First-principles data

| Formula | Space group | Case | Theory | Remark | Result |
|---|---|---|---|---|---|
| Cu2InAlSe4 | I-42m | (100) surface, 14.2 Å film | r2SCAN | - | electron affinity (EA) 4.24 eV |
| tetragonal AlPt3 | P4/mbm | substitutional Li impurity at the Al site, site fraction 1/8 | PBEsol | doubtful | substitution energy E_sub 1.44 eV |
| triclinic BTeS | P-1 | - | r²SCAN+D3(BJ) | - | average volume per atom 26.0 Å³/atom |
| trigonal GeGaSbSe | P3m1 | two-dimensional (2D) nanosheet, thickness of 2 layers | r²SCAN+D3(BJ) | - | electron effective mass m* 0.16 mₑ |
| cubic PbCuNb6 | Pm-3 | - | PET-MAD-S 1.6 (machine-learned potential) | - | average volume per atom 18.1 Å³/atom |
| tetragonal VNbY2Se8 | I-4 | - | LDA | doubtful: the gap is so narrow that the bands may be crossed or inverted | calculated electronic band gap 0.12 eV |
| Ni3Sn-type InNi3 | - | substitutional Pt impurity at the Ni site, site fraction 1/18 | vdW-DF-C09 | - | mean density of states in a window of roughly ±0.4 eV centred on E_F 1.190 states/eV per atom; spin polarization ratio near the Fermi energy -17.29 %; largest local spin magnetic moment μ_spin 0.187 μ_B |
| Ca5MnP4 | Cm | (010) surface, 6.1 Å film | PBEsol | not the ground state | largest local spin magnetic moment μ_spin 3.517 μ_B |
| cubic In2Mg6N (111) surface | Fm-3m | 20.4 Å thick film | r²SCAN+D3(BJ)-ATM+SOC | - | surface energy σ 0.77 J/m² |
| Co2Ge | Pnma | (100) surface, 4.9 Å film | HISS | - | mean density of states in a window of roughly ±0.2 eV centred on E_F 0.154 states/eV per atom; largest local spin magnetic moment μ_spin 1.932 μ_B |
| orthorhombic Sc5Si2Sb | Fmmm | neutral Sc vacancy (4-fold site), vs. pure elements, 32 atoms/cell | r²SCAN+SOC | doubtful: it includes the strain energy of another functional's geometry | formation energy 1.55 eV |
| monoclinic Sn4V6Zr | C2/m | neutral antisite vanadium on the Sn sublattice (10-fold site), vs. pure elements, 33 atoms/cell | r2SCAN | - | formation energy 1.58 eV |
| tetragonal BiTi2Zr2Sb (100) surface | I4mm | 7.9 Å thick film | PBEsol | - | workfunction 3.90 eV |
| tetragonal Ni2HfSi2 | I4/mmm | substitutional Pd impurity at the Si site, doped with 5.56% palladium | r2SCAN | - | a-axis length 3.733 Å; unit-cell parameter c 9.665 Å; ⟨d_NN⟩ (dopant site, 5-fold coordination) 2.421 Å; change in cell volume per atom 0.933 % |
| hexagonal PbCdEu (11-20) surface | P6_3mc | 10.0 Å thick film | PBEsol | - | total magnetic moment per atom 2.34 μB/atom |
| Ti2NbSn | Fm-3m | neutral Nb vacancy, 32-atom cell | r2SCAN | - | mean density of states in a window of roughly ±0.4 eV centred on E_F 0.739 states/eV per atom |